With PBE0-D3(BJ)//ωB97X-D3(BJ), we obtain for the gas-phase dissociative ionization e⁻ + Si(NH2)(OMe)2 → Si(OMe)2⁺ + NH2 + 2 e⁻ (remark: not checked against measurements) a reaction threshold energy from thermochemistry at 0 K of 10.95 eV.
Calculations on H2 on Ni-terminated δ-Ni2Si(100), axes b < a < c with rev-vdW-DF2 yield a ΔZPE_ads of 0.12 eV, a net atoms-in-molecules (AIM) charge of the adsorbate of -0.02 e, an adsorbate-induced work function change, one adsorbate per 1.05 nm² of -0.20 eV and a largest harmonic frequency of the adsorbed species of 3011 1/cm.
With r2SCAN+rVV10, we obtain for an O atom (bonded to C; one of 3 alike) of gaseous tricarbonyl(nitrosyl)cobalt (Co(CO)3(NO)) (free molecule) an internuclear distance of the oxygen-carbon bond of 1.14 Å.
Calculations on an O atom (bonded to 2 Ga; 3.32 Å from the defect) at interstitial H (charge -1; as a hydroxyl; nearest metals Zn at 2.4 Å, Zn at 2.6 Å, In at 2.8 Å, Zn at 3.2 Å and In at 3.3 Å) in underdense amorphous InGaZnO4 of density 5.53 g/cm³ with r2SCAN (remark: not checked against measurements; a learned potential made the glass; metals trap two of the electrons, and in HSE06 such forms are almost never as stable as charge +1; without the cell's charged background, about 0.2 eV higher per unit of positive charge; with the core hole its sign may differ) yield an O 1s binding energy shift without final-state effects, relative to the O average in the defect-free film of -0.66 eV and an initial-state O 1s core-level shift (CLS) from the same atom's binding energy in the pristine structure of 0.08 eV.
Calculations on gaseous SnCl3(OPh) (name: trichloro(phenoxo)tin) with ωB97X-D3(BJ) yield a zero-point vibrational energy of 2.704 eV.
Calculations on the (210) facet of Mo-Al compound Mo3Al (Pm-3n) (outer planes as cut: AlMo4/Mo/Al/Mo at depths of 0.0/0.6/1.1/1.7 Å) with r2SCAN+rVV10//rev-vdW-DF2 (remark: not checked against measurements) yield a WF of 4.6 eV.
Calculations on interstitial Ta in monoclinic HfO2 (P21/c) (net spin 0 μB at charge +3 and 1 μB at charge +2) with HISS (remark: the spin is unsure; a lower electronic state was found; such barriers missed their lab check, and real ones can be far lower) yield a classical barrier for electron capture at charge state +3 (configuration-coordinate diagram) of 0.75 eV and a Marcus electron-capture barrier, q = +3 of 0.60 eV.
Calculations on the reaction [C5H14NSi]* + Ta(NtBu)(NMe2)3 → NMe2* + [C5H14NSi]Ta(NtBu)(NMe2)2* (Ta(NtBu)(NMe2)3 = (tert-butylimido)tris(dimethylamido)tantalum) at a full inhibitor layer of (dimethylamino)trimethylsilane (bound by SiMe3(NMe2) → SiC5H14N* + ½ H2; 2.0 per nm²) on clean W(110) (at a gas pressure of 10 Pa, in a 1.48 nm² simulation cell) with transition-state theory on rev-vdW-DF2//r2SCAN+rVV10 (remark: not checked against measurements; from a constrained structure, not a true saddle; the final products' energy is unknown; with estimated vibrations) yield a log10(net TOF / s⁻¹) at 150 °C, without competing reactions of -32.4, a log10(net TOF / s⁻¹) at 250 °C, without competing reactions of -27.5 and a log10(net TOF / s⁻¹) at 350 °C, without competing reactions of -24.2.
Calculations on gaseous AsEt2 (name: diethylarsenic) with ωB97M-V//ωB97X-D3(BJ) yield a cation relaxation energy (E_relaxed − E_neutral geometry) of -0.35 eV and a ΔE for anion relaxation from the neutral equilibrium structure of -0.12 eV.
With CCSD(T)//ωB97X-D3(BJ), we obtain for the gas-phase dissociative electron attachment e⁻ + MeCH=NH → CH3CHN + H⁻ (parent molecule: ethanimine) (remark: not checked against measurements) a reaction threshold energy from thermochemistry at 0 K of 3.07 eV.
With r2SCAN, we obtain for Ir (Fm-3m) (relaxed [111] tensile loading at a fixed hydrostatic pressure of −2 GPa, stress and strain measured from equilibrium at that pressure) (remark: past the first instability in r2SCAN) a strain enthalpy at 7.5% tensile strain of 132.8 meV per atom, a strain enthalpy at 10% tensile strain of 219.4 meV per atom, a strain enthalpy at 12.5% tensile strain of 316.7 meV per atom, a strain enthalpy at 15% tensile strain of 418.7 meV per atom, a strain enthalpy at 17.5% tensile strain of 521.9 meV per atom and a strain enthalpy at 20% tensile strain of 624.2 meV per atom.
Calculations on the gas-phase reaction SiF3(OSiH3) → SiF2(OSiH3) + F with ωB97M(2)//PBE0-D3(BJ) yield a reaction enthalpy for bond cleavage at 298 K of 679.3 kJ mol⁻¹.
Calculations on a C atom (in CHF3, which has no bond to the surface; bonded to H and 3 F) of reacted CF3 (turned into CHF3 (with H from the slab, with no bond to the surface)) on (0001) surface of ruthenium with every fcc hollow occupied by one hydrogen atom (adsorbed at an areal density of 0.99/nm²) with r2SCAN on r2SCAN+rVV10 geometries (remark: other products may be lower) yield a Bader atomic charge q(C) in the electronic ground state of 1.83 e, a q_Bader(C) with the core hole (hole charge included) of 0.84 e and a ΔN_Bader of the adsorbate (core-hole state minus ground state, overestimates charge transfer) of 0.30.
Calculations on acetone adsorbed on amorphous SiO2 with 4.1 Si-CH3 per nm² (coverage 0.69 per nm², intact) with RPBE-D3//r2SCAN+rVV10 (remark: not checked against measurements; one small patch, and a learned potential made the glass; at best metastable, as a reacted form is lower in r2SCAN+rVV10) yield an E_ad (negative values indicate attraction to the surface) of -0.49 eV.
With B3LYP-D4/C-PCM, we obtain for HF2⁻ attack in water that opens the SiF2O(SiH2O) ring (a cluster mimicking strained SiO2) at the Si–O bond of SiF2-O (microsolvated by 3 extra waters, 1 mol/L etchant, associative route) (remark: this method missed its lab check) a free energy rise between the two structures that determine the ωB97M-V barrier (25 °C) of 42.0 kJ mol⁻¹.
With r2SCAN ΔSCF, we obtain for an O atom (neighbours Zn at 1.88 Å (which has 3 O), Zn at 2.05 Å (4 O), Zn at 2.06 Å (4 O), In at 2.19 Å (6 O); 3.36 Å from the defect) at an O vacancy holding one H (charge +1; as H on metal; the missing O was bonded to 1 In and 3 Zn; nearest metals Zn at 1.9 Å, Zn at 1.9 Å, Zn at 2.5 Å, In at 2.7 Å and In at 3.3 Å) in amorphous In-Zn oxide (In:Zn = 1:3) (remark: not checked against measurements; a learned potential made the glass; the structure isn't a minimum in HSE06; without the cell's charged background, about 0.2 eV higher per unit of positive charge) an O 1s BE shift vs. mean O BE of the defect-free film of 0.56 eV.